Computed values

r2SCAN+rVV10 gives MgTeCl6 (C2/m) an energy above hull of 79 meV/atom, a cohesive energy of 2.78 eV/atom, a density of 2.97 g/cm³ and a formation energy with spin-orbit coupling of -1.251 eV/atom.

r2SCAN+U gives AgNiPd2O6 (C2/m) a states at the Fermi level of 0.040 per eV per atom.

r2SCAN predicts that ScWB4 (Immm) has a states at the Fermi level of 0.27 per eV per atom.

r2SCAN+rVV10 predicts that ZrTa2Te6 (C2/m) has a formation energy of -0.59 eV/atom.

r2SCAN predicts that Hf2ZrNbO (P4/mmm) has an electrons per atom (filled shells, O 2p) of 4.8 and a band centre from the Fermi level (filled shells, O 2p) of -7.75 eV.

r2SCAN predicts that Sc2MgGa3 (Fmmm) has an interband ε2 (3 eV) of 18 and an interband ε2 (5 eV) of 8.9.

r2SCAN gives Rb2KNpF8 (I-4m2) a nearest neighbours (Np–F) of 2.19 Å, a nearest neighbours (K–F) of 2.75 Å and a nearest neighbours (Rb–F) of 2.78 Å.

r2SCAN gives Mg2MoPd9 (P4/mmm) a permittivity at 633 nm (ε1) of -9.2 and a permittivity at 633 nm (ε2) of 25.

r2SCAN+U predicts that KNa2CrO4 (I222) has a quadrupole coupling size (Na) of 5.01 MHz, a highest NQR line (Na) of 2.51 MHz, a field gradient Vzz (Cr) of 9.94 ×10²¹ V/m², a field gradient's asymmetry (Cr) of 0.17, a quadrupole coupling size (Cr) of 36.0 MHz and a highest NQR line (Cr) of 18.1 MHz.

HSE06 gives Ce2NSBr2 (Pmc2_1) a sizes of the largest moments within atomic spheres (Ce) of 0.95 μB.

r2SCAN gives BiInNbO6 (P4_2nm) a formation energy of -1.95 eV/atom.

r2SCAN predicts that ordered Mg0.5Zn1.5Pd (C2/m) has an interband ε2 (3 eV) of 8.7 and an interband ε2 (5 eV) of 5.3.